Calculated properties

* 4H-SiC, platinum-on-silicon substitution, at the 2b Wyckoff position with 4 C nearest neighbours, average distance 1.89 Å: r²SCAN with HSE06 band edges (remark: such peaks were too low in GaN) emission peak if radiative (electron capture at charge +1) 1.50 eV
* isolated neutral Ar–Ar atom pair, lowest state found, classical two-body scattering using the repulsive portion of V(R), COM collision energy: scalar-relativistic r²SCAN (remark: this method missed its lab check on noble gases' repulsion below 80 eV) momentum-transfer cross section (at 100 eV) 3.73 Å², momentum-transfer cross section (at 300 eV) 2.06 Å², momentum-transfer cross section (at 1000 eV) 0.894 Å², momentum-transfer cross section (at 3000 eV) 0.384 Å²
* As-site-doped GaAs (F-43m) with 6.9×10²⁰ Si atoms per cm³ (3.12% of that sublattice), periodic charge-neutral doping, pristine r2SCAN lattice constants, SOC not included: LAK on r²SCAN geometries (remark: the same calculation in HSE06 missed its lab check) calculated change in the band gap on doping (between the host-like band edges) -0.028 eV
* HCOOH adsorbed on Ru(0001) precovered with 9.8 CO per nm², 1.02 nm² cell: rev-vdW-DF2 (remark: this method missed its lab check on clean surfaces) adsorption energy (negative if bound) -1.20 eV, change in adsorption energy from the clean surface (positive if weaker) -0.36 eV
* monoclinic HfO2, carbon-on-oxygen substitution, O site in a shell of 3 Hf, mean radius 2.08 Å, charge states +4 and +3 with net moments of 0 μB and 1 μB respectively, the +4 state being metastable: r2SCAN meta-GGA (remark: it has rearranged away from the named sites; the host also self-traps holes; such barriers missed their lab check, and real ones can be far lower) classical capture barrier from the configuration-coordinate curves (hole capture at charge +3) 0.02 eV, Marcus capture barrier (hole capture at charge +3) 0.02 eV
* the aqueous cleavage of the Si-O bond of Si(CH3)3-OSiH3 (a cluster model of a low-k organosilicate) by HF2⁻, 3 further explicit waters, etchant at 1 mol/L, associative path: ωB97M-V/SMD//B3LYP-D4 (remark: this method missed its lab check; in ωB97M-V/SMD it lies below a neighboring minimum, so is no barrier from that side) Gibbs energy of the second transition state relative to the separated reactants (Si-O breaks and H transfer, 25 °C) 72.3 kJ/mol
* wurtzite GaN (P63mc), Ga on N's site, charge -1, spin 1/2, about Cs symmetry, nucleus: Ga with 3 N at 1.97 to 1.98 Å and 1 Ga at 2.20 Å, 2.2 Å from the atom with the most spin: DD-PBE0 on HSE06 geometries (remark: the isotropic part lacks core polarization) isotropic ⁶⁹Ga hyperfine coupling a -39.9 MHz, axial ⁶⁹Ga hyperfine coupling b (A∥ = a + 2b) 4.39 MHz
* gaseous OsO⁺, sextet, cation of: osmium monoxide: r²SCAN-D4//ωB97X-D3(BJ) (remark: a ground state's spin is unsure) electronic energy of the quartet relative to the sextet 0.12 eV
* fluorinated alpha-Al2O3(0001), 10.2 F/nm², reaction Al* + F* + Hhfac(g) → Al(hfac)* + HF(g) at a top Al atom (originally bonded to 3 F and 3 O), after surface restructuring, in a cell of 1.37 nm²: rev-vdW-DF2//r²SCAN+rVV10 (remark: not checked against measurements; the starting site has a lower form; the surface has many rebuilt forms, and lower ones may exist) reaction energy of the ligand's uptake -0.89 eV
* CH2CNH* dissociation to CH2CN* + H* at the (111) surface of copper: RPBE//rev-vdW-DF2 (remark: the reactant is unbound in this method, so this means little) activation barrier from the adsorbed reactant 0.52 eV
* TiAl3 (I4/mmm), V_Al–Cl complex, energetically preferred Al site, Cl adjacent to 4 Ti and 8 Al, includes forming the vacancy, chlorine uptake from HCl giving off H2, removed atom going to pure aluminum: RPBE on rescaled r²SCAN geometries (remark: not checked against measurements) solution energy (without zero-point energy) 2.47 eV, solution energy (with zero-point energy from r2SCAN) 2.46 eV
* gas-phase reaction LiBr → Li + Br: a collision-limit estimate on PBE0-D3(BJ) (remark: not checked against measurements) log10 of an upper bound on the high-pressure rate constant in s⁻¹ (200 °C) -28.8, log10 of an upper bound on the high-pressure rate constant in s⁻¹ (300 °C) -21.2, log10 of an upper bound on the high-pressure rate constant in s⁻¹ (400 °C) -15.8
* fcc Ir Σ5 (310)[001] symmetric tilt grain boundary with Mo segregant, replacing Ir, 4.28 solute atoms per nm²: PBEsol + Landauer transport (remark: the same calculation in r2SCAN missed its lab check on pure metals' clean boundaries; may not be converged) specific resistance added to the clean boundary's 0.165 fΩ m², specific resistance 0.949 fΩ m², mean electron reflection probability 66.1 %, Landauer conductance per area 0.6969 ×10¹⁵ S/m²
* zinc-blende Ge0.5Si0.5 (F-43m), hafnium-on-germanium substitution, modeled as ordered, 1 x 10^20 uncharged defects per cm^3, with off-centering of the hafnium atom: PBEsol (partly with r²SCAN force constants) + T-matrix and Boltzmann transport (remark: the same calculation in r2SCAN missed its lab check; from a small supercell, whose images affect the defect strongly; the real, disordered material conducts heat much less well) reduction of the lattice thermal conductivity at 300 K 73 %, added thermal resistivity at 300 K 24 m K/kW
* W5Si3 (I4/mcm), interstitial Si, Si-Si dumbbell on Si's site, oriented about ⟨001⟩: r²SCAN + dilute-defect thermodynamics (remark: not checked against measurements) effective (Arrhenius) formation energy at 300 °C (stoichiometric crystal) 5.54 eV, effective (Arrhenius) formation energy at 300 °C (0.2 at.% excess Si) 4.71 eV, effective (Arrhenius) formation energy at 300 °C (0.2 at.% excess W) 5.85 eV
* Ti(C2H4)F3(ads) → TiF3(ads) + C2H4(ads) on γ-TiAl(110) with Al termination: harmonic transition-state theory on RPBE//rev-vdW-DF2 (remark: may include the slab's own magnetism) log10 of the backward rate constant in s⁻¹ (300 °C, per site at unit coverages) 13.1